Calculations on a single Ru adatom on W(211) with PBEsol yield an energy change on exchange with a top-layer atom of 0.685 eV.
Calculations on a single Ru adatom on Cu(100) with 0.25 ML Co substituted into the top layer with PBEsol (remark: the added element's arrangement is assumed) yield an energy change on exchange with a top-layer atom of -0.456 eV.
With r²SCAN+rVV10, we obtain for a single Co adatom on a single pseudomorphic layer of Ag on Mo(110) (remark: the clean slab's structure differs between functionals; the added element's arrangement is assumed) an energy change on exchange with a top-layer atom of -1.310 eV.